Simulation summary

r²SCAN gives Nb3Ni3C in Fd-3m a phonon contribution to the Helmholtz free energy (T = 50 K) of 43 meV per atom, a phonon contribution to the Helmholtz free energy (T = 100 K) of 41 meV per atom, a phonon contribution to the Helmholtz free energy (T = 200 K) of 25 meV per atom, a phonon contribution to the Helmholtz free energy (T = 298 K) of 0.0 meV per atom, a phonon contribution to the Helmholtz free energy (T = 600 K) of -118 meV per atom and a phonon contribution to the Helmholtz free energy (T = 1000 K) of -332 meV per atom.